Computed values

We ran ωB97M-V//ωB97X-D3(BJ) on the gas-phase dissociation ScH(NMe2)2⁻ → Sc(NMe2)2 + H⁻ (remark: not checked against measurements) and found that its energy change on dissociation at 0 K is 2.74 eV.